Formula	Theory	Remark	Result
P41212 MgAs4(103) on I-42d ZnGeAs2(100)	r2SCAN+rVV10 with HSE06 band edges	-	valence band offset of MgAs4 with respect to ZnGeAs2 -0.41 eV; conduction band offset of MgAs4 with respect to ZnGeAs2 -0.03 eV
P-4m2 AlInP2(100) [zincblende (110)] on P63mc ZnS(10-10) [4H polytype]	r2SCAN+rVV10 with HSE06 band edges	-	valence band offset of AlInP2 with respect to ZnS 0.46 eV; conduction band offset of AlInP2 with respect to ZnS -0.79 eV
Pn-3m SiC2N4(110)/P63/mmc TlInS2(0001) junction	r2SCAN+rVV10 with HSE06 band edges	-	valence band offset of SiC2N4 with respect to TlInS2 -2.16 eV; conduction band offset of SiC2N4 with respect to TlInS2 2.62 eV
Imma Ca3GeO(001) on Pnnm RuSb2(110)	r2SCAN+rVV10 with HSE06 band edges	-	valence band offset of Ca3GeO with respect to RuSb2 0.94 eV; conduction band offset of Ca3GeO with respect to RuSb2 1.02 eV
I4/mmm Bi2O2Se(103)/Cmc21 Sr2Nb2O7(010) junction	r2SCAN+rVV10 with HSE06 band edges	-	valence band offset of Bi2O2Se with respect to Sr2Nb2O7 2.42 eV
Pnma GeSe(001)/Cmc21 Sr2Nb2O7(010) junction	r2SCAN+rVV10 with HSE06 band edges	-	valence band offset of GeSe with respect to Sr2Nb2O7 3.12 eV; conduction band offset of GeSe with respect to Sr2Nb2O7 0.40 eV
F-43m AlAs(110) on I-42d CuAlSe2(110)	r2SCAN+rVV10 with HSE06 band edges	-	valence band offset of AlAs with respect to CuAlSe2 0.26 eV; conduction band offset of AlAs with respect to CuAlSe2 -0.07 eV
P42/mnm MnF2(100)/P42/mcm AgTaF6(001) junction	r2SCAN+rVV10 with HSE06 band edges	-	valence band offset of MnF2 with respect to AgTaF6 1.41 eV; conduction band offset of MnF2 with respect to AgTaF6 1.03 eV
I-42d CuInS2(110)/P21/m HfSe3(001) junction	r2SCAN+rVV10 with HSE06 band edges	-	valence band offset of CuInS2 with respect to HfSe3 -0.33 eV; conduction band offset of CuInS2 with respect to HfSe3 0.04 eV
F-43m GaN(100)/I4/mmm Ca4P2O(001) junction	r2SCAN+rVV10 with HSE06 band edges	-	valence band offset of GaN with respect to Ca4P2O -1.20 eV; conduction band offset of GaN with respect to Ca4P2O -0.24 eV
F-43m CuBr(110) on P-4m2 AlInAs2(112) [zincblende (110)], fit 2	r2SCAN+rVV10 with HSE06 band edges	this method missed its lab check	valence band offset of CuBr with respect to AlInAs2 -0.50 eV; conduction band offset of CuBr with respect to AlInAs2 0.29 eV
Fm-3m Cs2GeF6(111)/Cmc21 Si2N2O(110) junction	r2SCAN+rVV10 with HSE06 band edges	-	valence band offset of Cs2GeF6 with respect to Si2N2O -4.23 eV; conduction band offset of Cs2GeF6 with respect to Si2N2O -2.09 eV
P-4m2 AlInAs2(001) [zincblende (100)] on I-42d MgGeP2(001)	r2SCAN+rVV10	not checked against measurements	valence band offset of AlInAs2 with respect to MgGeP2 0.44 eV; conduction band offset of AlInAs2 with respect to MgGeP2 -0.11 eV
I-42d MgGeP2(110)/F-43m SiGe(110) junction	r2SCAN+rVV10 with dielectric-dependent hybrid r2SCAN band edges	not checked against measurements	valence band offset of MgGeP2 with respect to SiGe -1.25 eV; conduction band offset of MgGeP2 with respect to SiGe 0.00 eV
Pnma SnSe(100) on P3221 CaIr2P2(10-10)	r2SCAN+rVV10 with HSE06 band edges	-	valence band offset of SnSe with respect to CaIr2P2 -0.63 eV; conduction band offset of SnSe with respect to CaIr2P2 -0.32 eV
P-4m2 HgCdTe2(001) [zincblende (100)]/I4/mmm Ca4Bi2O(001) junction	r2SCAN+rVV10 with HSE06 band edges	-	valence band offset of HgCdTe2 with respect to Ca4Bi2O -0.65 eV; conduction band offset of HgCdTe2 with respect to Ca4Bi2O -1.14 eV